When an isolated Cr adatom at the A-type step (square microfacet) of Pt(111) is calculated with DFT-PBEsol (remark: the same calculation in r2SCAN+rVV10 missed its lab check on metal adatoms), the E_ads at the step foot (vs. free atom, negative = bound) is -4.886 eV.
We ran RPBE on an isolated Au adatom at a close-packed step edge of Ni(100) (remark: the same calculation in r2SCAN+rVV10 missed its lab check on metal adatoms) and found that its E_ads at the step foot (vs. free atom, negative = bound) is -3.023 eV.
We ran DFT-PBEsol on an individual Fe adatom at the Pd(111) B-step with triangular microfacets (remark: the same calculation in r2SCAN+rVV10 missed its lab check on metal adatoms; the adatom is metastable, as it's lower once it enters or rearranges the surface; the program warned about an electronic state) and found that its E_ads at the step foot (vs. free atom, negative = bound) is -5.429 eV.
We ran r2SCAN+rVV10 on a single Zn adatom at a B step (with a triangular microfacet) of Ir(111) (remark: this method missed its lab check on metal adatoms; the program warned about an electronic state) and found that its E_ads at the step foot (vs. free atom, negative = bound) is -2.874 eV.
When an isolated Ni adatom at a close-packed step edge of Ag(100) is calculated with RPBE (remark: the same calculation in r2SCAN+rVV10 missed its lab check on metal adatoms; the adatom is metastable, as it's lower once it enters or rearranges the surface; functionals disagree on its spin), the E_ads at the step foot (vs. free atom, negative = bound) is -2.654 eV.